First-principles data

r²SCAN+rVV10 run on wurtzite Al0.75Sc0.25N in which Zn replaces 6.25% of the cations and 2.08% of the N sites are left vacant for charge compensation, zero stress, one Al33Sc12Zn3N47 SQS supercell, coherent switching path through the planar layered-hexagonal structure finished: c-axis spontaneous polarization, half the polarization change on switching = 114.0 μC cm⁻², mean anion displacement between the two polarization states, relative to the cations = 1.103 Å, effective charge per anion over the polarization reversal path = -3.01 e
DFT-r2SCAN run on wurtzite GaN with B on 8.33% of the cation sites, (0001) film at -3% biaxial strain, one quasi-random Ga44B4N48 cell, uniform polarization reversal through the layered hexagonal structure finished: c-axis spontaneous polarization, half the polarization change on switching = 149.6 μC cm⁻²
DFT (LDA) run on Al0.67Sc0.33N (wurtzite), Ga content 8.33% of cation sites, (0001) thin film, in-plane biaxial strain -3%, one Al28Sc16Ga4N48 quasirandom supercell, homogeneous ferroelectric switching along the path through the planar h-BN-like configuration finished: c-axis spontaneous polarization, half the polarization change on switching = 130.5 μC cm⁻²
DFT-PBEsol run on AlN (wurtzite), Sc content 16.7% of cation sites, (0001) thin film, in-plane biaxial strain +1%, one Al40Sc8N48 quasirandom supercell, homogeneous ferroelectric switching along the path through the planar h-BN-like configuration finished: c-axis spontaneous polarization, half the polarization change on switching = 116.3 μC cm⁻²
r²SCAN+rVV10 run on HfO2 in space group Pca2₁ (No. 29), (111) film, -1% biaxial strain, homogeneous switching with exchange of the polar and spacer layers (remark: not checked against measurements) finished: c-axis spontaneous polarization, half the polarization change on switching = 56.0 μC cm⁻², out-of-plane Ps = 33.0 μC cm⁻²
DFT-r2SCAN run on GaN (wurtzite), Sc content 16.7% of cation sites, (0001) thin film, in-plane biaxial strain +2%, one Ga40Sc8N48 quasirandom supercell, homogeneous ferroelectric switching along the path through the planar h-BN-like configuration finished: c-axis spontaneous polarization, half the polarization change on switching = 117.3 μC cm⁻²
DFT-PBEsol run on wurtzite GaN with Sc on 33.3% of the cation sites, (0001) film at +1% biaxial strain, one quasi-random Ga32Sc16N48 cell, uniform polarization reversal through the layered hexagonal structure finished: c-axis spontaneous polarization, half the polarization change on switching = 111.4 μC cm⁻²
DFT-r2SCAN run on AlN (wurtzite), Sc content 8.33% of cation sites, (0001) thin film, in-plane biaxial strain +1%, one Al44Sc4N48 quasirandom supercell, homogeneous ferroelectric switching along the path through the planar h-BN-like configuration finished: c-axis spontaneous polarization, half the polarization change on switching = 124.2 μC cm⁻²
DFT-r2SCAN run on wurtzite AlN with Sc on 33.3% of the cation sites, (0001) film at -3% biaxial strain, one quasi-random Al32Sc16N48 cell, uniform polarization reversal through the layered hexagonal structure finished: c-axis spontaneous polarization, half the polarization change on switching = 129.3 μC cm⁻²
DFT-r2SCAN run on Hf0.5Zr0.5O2 in space group Pca2₁ (No. 29), biaxially strained (+3%) (111) film, single Hf16Zr16O64 SQS, coherent polarization reversal by exchange of the polar and nonpolar spacer layers (remark: not checked against measurements) finished: c-axis spontaneous polarization, half the polarization change on switching = 40.7 μC cm⁻²
r²SCAN+rVV10 run on GaN (wurtzite), Gd content 16.7% of cation sites, (0001) thin film, in-plane biaxial strain 0%, one Ga40Gd8N48 quasirandom supercell, homogeneous ferroelectric switching along the path through the planar h-BN-like configuration finished: c-axis spontaneous polarization, half the polarization change on switching = 120.9 μC cm⁻², mean anion displacement between the two polarization states, relative to the cations = 1.248 Å, effective charge per anion over the polarization reversal path = -2.98 e
DFT (LDA) run on wurtzite Al0.75Sc0.25N with Y on 16.7% of the cation sites, (0001) film at +3% biaxial strain, one quasi-random Al28Sc12Y8N48 cell, uniform polarization reversal through the layered hexagonal structure finished: c-axis spontaneous polarization, half the polarization change on switching = 71.1 μC cm⁻²
DFT-PBEsol run on wurtzite Ga0.75Sc0.25N with Al on 16.7% of the cation sites, stress-free, one quasi-random Ga28Sc12Al8N48 cell, uniform polarization reversal through the layered hexagonal structure finished: c-axis spontaneous polarization, half the polarization change on switching = 120.6 μC cm⁻²
DFT (LDA) run on Al0.67Sc0.33N (wurtzite), Ga content 33.3% of cation sites, zero stress, one Sc16Al16Ga16N48 SQS supercell, coherent switching path through the planar layered-hexagonal structure finished: c-axis spontaneous polarization, half the polarization change on switching = 115.6 μC cm⁻²
DFT-r2SCAN run on AlN (wurtzite), B content 8.33% of cation sites, (0001) thin film, in-plane biaxial strain +3%, one Al44B4N48 quasirandom supercell, homogeneous ferroelectric switching along the path through the planar h-BN-like configuration finished: c-axis spontaneous polarization, half the polarization change on switching = 125.2 μC cm⁻²
DFT-r2SCAN run on wurtzite-type GaN, stress-free, uniform polarization reversal through the layered hexagonal structure finished: c-axis spontaneous polarization, half the polarization change on switching = 133.5 μC cm⁻²
DFT (LDA) run on Hf0.25Zr0.75O2 in space group Pca2₁ (No. 29), no applied stress, Zr24Hf8O64 quasirandom supercell (one configuration), homogeneous reversal via polar-spacer layer interchange (remark: not checked against measurements) finished: c-axis spontaneous polarization, half the polarization change on switching = 56.5 μC cm⁻²
DFT-PBEsol run on wurtzite AlN:Sc with 25% cation substitution and Sc columns running along the c axis, no applied stress, Al36Sc12N48 supercell, polarization reversed uniformly by way of the layered hexagonal phase finished: c-axis spontaneous polarization, half the polarization change on switching = 115.4 μC cm⁻²
DFT-PBEsol run on Al0.67Sc0.33N (wurtzite), Y content 8.33% of cation sites, (0001) thin film, in-plane biaxial strain -3%, one Al28Sc16Y4N48 quasirandom supercell, homogeneous ferroelectric switching along the path through the planar h-BN-like configuration finished: c-axis spontaneous polarization, half the polarization change on switching = 119.5 μC cm⁻²
r²SCAN+rVV10 run on wurtzite GaN with Sc on 25% of the cation sites, (0001) film at +2% biaxial strain, one quasi-random Ga36Sc12N48 cell, uniform polarization reversal through the layered hexagonal structure finished: c-axis spontaneous polarization, half the polarization change on switching = 111.6 μC cm⁻², mean anion displacement between the two polarization states, relative to the cations = 1.104 Å, effective charge per anion over the polarization reversal path = -3.09 e
r²SCAN+rVV10 run on wurtzite AlN with Sc on 27.1% of the cation sites, (0001) film at 0% biaxial strain, one quasi-random Al35Sc13N48 cell, uniform polarization reversal through the layered hexagonal structure finished: c-axis spontaneous polarization, half the polarization change on switching = 116.1 μC cm⁻², mean anion displacement between the two polarization states, relative to the cations = 1.091 Å, effective charge per anion over the polarization reversal path = -3.00 e
r²SCAN+rVV10 run on AlN (wurtzite), Y content 33.3% of cation sites, zero stress, one Al32Y16N48 SQS supercell, coherent switching path through the planar layered-hexagonal structure finished: c-axis spontaneous polarization, half the polarization change on switching = 105.6 μC cm⁻², mean anion displacement between the two polarization states, relative to the cations = 1.104 Å, effective charge per anion over the polarization reversal path = -2.99 e
DFT-PBEsol run on Al0.75Sc0.25N (wurtzite), B content 8.33% of cation sites, (0001) thin film, in-plane biaxial strain -2%, one Al32Sc12B4N48 quasirandom supercell, homogeneous ferroelectric switching along the path through the planar h-BN-like configuration finished: c-axis spontaneous polarization, half the polarization change on switching = 130.2 μC cm⁻²
DFT (LDA) run on GaN (wurtzite), Y content 16.7% of cation sites, (0001) thin film, in-plane biaxial strain +3%, one Ga40Y8N48 quasirandom supercell, homogeneous ferroelectric switching along the path through the planar h-BN-like configuration finished: c-axis spontaneous polarization, half the polarization change on switching = 108.6 μC cm⁻²